{"compound": "Ir3 Mg2 Zn6", "system": "(100)-oriented film, ~9 Å thick, indexed on the ordered crystal's axes, outermost Mg replaced by In", "method": "HSE06 hybrid DFT", "calculated bandgap energy [eV]": 0.00}